DFT results

PBEsol gives TiO2 (rutile phase, 8-f.u. supercell, 1 Ti replaced with Ge) ((110)-oriented film, in-plane lattice fixed to that of IrO2, space group Cm (No. 8), axes as in undistorted rutile, chosen so that a ≤ b) (remark: not checked against measurements; for one orientation of the dopants; the cell is polar, so this may be a frozen ferroelectric's response; undoped rutile TiO2 comes out much too soft; includes local shifts around the defects) an ionic polarization from formal charges of 31.5 μC/cm².
HSE06 on r2SCAN geometries gives an O atom (bonded to 3 In and 1 Ga; 3.33 Å from the defect) at interstitial H (charge -1; as a hydroxyl; nearest metals Ga at 2.5 Å, Ga at 2.6 Å, In at 2.8 Å, Ga at 3.1 Å and Ga at 3.1 Å) in amorphous In-Ga-Zn oxide (In:Ga:Zn = 2:1:1) (remark: such values missed their lab check; a learned potential made the glass; it may ionize in a larger cell; metals trap two of the electrons, and in HSE06 such forms are almost never as stable as charge +1; includes a lasting rearrangement of the glass) a quadrupole coupling C_Q of ¹⁷O of 1.80 MHz.
rev-vdW-DF2 gives the transition state for S diffusion into Al/Sc-terminated Al3Sc(111) (1.1 S atoms per nm², between the lowest-energy site up to 2.15 Å below the surface and the lowest-energy site 2.15–4.3 Å below it) (remark: the saddle leads to a state with a displaced host atom) a vibrational frequency of S in the fixed host (lower of two modes across the path) of 278 cm⁻¹ and a vibrational frequency of S in the fixed host (higher of two modes across the path) of 373 cm⁻¹.
r2SCAN predicts that an interstitial O atom in 4H-SiC (4H structure, charge state 0, at the carbon site coordinated by 4 silicon atoms at 1.88 to 1.90 Å) (remark: such values missed their lab check; the frozen core may make Si's shifts 10 to 20% too large) has an initial-state Si 2p binding-energy shift from the perfect crystal (one atom 5.0 Å from the defect's centre) of -0.16 eV.
rev-vdW-DF2 gives an isolated S atom adsorbed on the bare Ta termination of θ-TaN(0001) (remark: not checked against measurements) an adsorption energy from the free atom (negative if bound) of -7.057 eV.
HSE06 on r2SCAN geometries gives an In atom (bonded to 5 O at 2.04 to 2.39 Å) in am-In2O3 (pristine, quenched model 4) (remark: such values missed their lab check, which had only other elements; a learned potential made the glass) a quadrupole coupling C_Q of ¹¹⁵In of -323 MHz.
harmonic transition-state theory on optB88-vdW//rev-vdW-DF2 gives loss of one H atom from adsorbed HCN to the surface, forming CN* and H*, on Si-terminated Mo5Si3(110) (remark: the same calculation in rev-vdW-DF2 missed its lab check on barriers; a much lower path may exist) a log10 of the forward rate constant in s⁻¹ (200 °C) of 3.8, a log10 of the forward rate constant in s⁻¹ (300 °C) of 5.6, a log10 of the forward rate constant in s⁻¹ (400 °C) of 6.8, a log10 of the backward rate constant in s⁻¹ (300 °C, per site at unit coverages) of 1.9 and a log10 of the reaction probability per collision from the gas (300 °C) of 0.0.
HSE06 predicts that W at the Ga position in GaAl7N8 (space group Cm) (alloy with ordered site occupancies) has a distance from the W atom to its nearest neighbour, N (charge +3) of 1.86 Å, a displacement of the W atom from the lattice site (charge +3) of 0.04 Å, a distance from the W atom to its nearest neighbour, N (charge +2) of 1.90 Å, a displacement of the W atom from the lattice site (charge +2) of 0.11 Å, a distance from the W atom to its nearest neighbour, N (charge +1) of 1.96 Å and a displacement of the W atom from the lattice site (charge +1) of 0.19 Å.